HSE06 + spin-orbit coupling run on junction between CdSe and AlSb, pseudomorphic on GaSb(110) (remark: this method failed a lab check: barrier for electrons) finished: CBM of AlSb relative to CdSe = 1.28 eV
r2SCAN+rVV10 run on orthorhombic Ti6Ge5(010)/monoclinic As2Te3(100) (remark: this method failed a lab check: work of separation) finished: separation work = 2.07 J m⁻²